Calculated properties

O/Ag(111) at +5% strain | the mean of r²SCAN and BEEF-vdW | O adsorption energy at 1/4 ML -0.636 eV | O adsorption energy from 1/4 to 1/2 ML 0.303 eV | O adsorption energy from 1/2 to 1 ML 1.41 eV | change in work function at 1/4 ML 1.07 eV | upright O vibration at 1/4 ML 299 cm⁻¹ | energy of swapping the top two layers under oxygen 0.00 eV/atom
Σ5 twist (100) grain boundary in Co, second form, with B in hole 1 and S for its roomy atom | PET-OMATPES (a learned potential) | segregation energy per defect -1.83 eV | boundary energy -0.279 J/m² | excess volume 0.776 Å
Si jump along O-Si⁴⁺-O around site 8 (Si-O-Si bond angles of 129° and 153°) in Si(110)/SiO2 interface model A strained by -0.1% | hybrid DFT (HSE06) | formation energy relative to the atom in crystalline Si 3.76 eV | energy change in the hop 0.0576 eV | migration barrier 0.688 eV
O adsorbed on monolayer Tc on Ir(111) | the mean of r²SCAN and BEEF-vdW | O adsorption energy at 1/4 ML -3.74 eV | O adsorption energy from 1/4 to 1/2 ML -3.42 eV | O adsorption energy from 1/2 to 1 ML -3.01 eV | change in work function at 1/4 ML 0.0064 eV | upright O vibration at 1/4 ML 504 cm⁻¹ | energy of swapping the top two layers under oxygen 0.45 eV/atom
N hopping along Ge(for Si⁰)-Si²⁺-S(for O) at a Si(001)/SiO2 interface, model A (entry 19: Si-Si 2.35 Å, Si-O-Si 139°) | PET-MAD (a learned potential) | formation energy relative to the atom in crystalline Si -1.01 eV | migration barrier 2.84 eV
oxygen left on a one-atom-thick rhodium overlayer on the (111) face of platinum by an exposure of 300 L to O2 at 600 K | kinetic Monte Carlo on the mean of r²SCAN and BEEF-vdW | oxygen coverage 0.74 ML
Ge diffusion via the O–Ge–O path, with Ge substituted for Si⁴⁺, at the +1.0%-strained SiO2/Si(001) interface (model A, hop around site 1, ∠Si–O–Si = 118° and 132°) | PET-MAD (a learned potential, repeats: 2x2x1) | formation energy relative to the atom in crystalline Si 3.04 eV | energy change in the hop -0.643 eV
silicon diffusion step around site 28 (Si–O–Si = 148° and 148°) of (001)Si/SiO2 interface model A, following NH–Si(IV)–O with NH on one O site | PET-MAD (a learned potential) | energy change in the hop -0.731 eV | migration barrier 0.62 eV
oxygen on a monolayer of Pt on Ir(111), after 3 L of O2 at 400 K | r²SCAN (VASP) | adsorption energy of the last O atoms -0.727 eV | mean O adsorption energy -0.66 eV
a Σ5(210) grain boundary in Cu with C in hole 2 and its roomy atom taken out, in a 2-fold cell | r²SCAN (our DFT code, on a learned potential's structure, mesh ang: 32) | segregation energy per defect -0.344 eV | boundary energy 1.27 J/m²
Σ7 (111) twist grain boundary in Cu with vacancies at both its most open site and its most crowded site | LDA (VASP, on a learned potential's structure) | segregation energy per defect -0.446 eV | boundary energy 1.17 J/m²
B-for-Si substitution in layer 2 of a-Zr0.50Si0.50/Si interface sample 2 (site 2, NN: 1 Zr + 4 Si) | r²SCAN (VASP, relaxed) | segregation energy from the bulk -0.683 eV | shift of the electron barrier 0.389 eV | volume added by the dopant -19.9 Å³
arsenic replacing silicon at site 2 (surrounded by 2 Ge and 2 Si) in atomic layer 4 of sample 1 of an amorphous Ti0.62(Si,Ge)0.38 contact on Si0.5Ge0.5 | PET-MAD (a learned potential, unrelaxed) | segregation energy from the bulk -0.0412 eV
H3Si-OH bond activation by insertion of AlCl | ωB97M-V (PySCF) | binding energy of the complex 29.88 kJ/mol | insertion barrier 47.19 kJ/mol | reaction energy -105.71 kJ/mol
compound (HO)3Si–OCH3 | OrbMol (a learned potential, on PBE0 structures) | Si-O bond energy 5.315 eV | reaction energy with an F atom -1.557 eV
Sb hopping along Si²⁺-O-Si⁴⁺ at a Si(001)/SiO2 interface, model B (across 30: Si-O-Si 160°) at +6.0% strain | PET-MAD (a learned potential) | energy change in the hop 0.766 eV | migration barrier 0.818 eV